Calculated properties

1. tetragonal TcRb₃O₄ (No. 121), uniaxial [100] strain of +2%, laterally clamped: HLE17 electron effective mass 2.85 m_0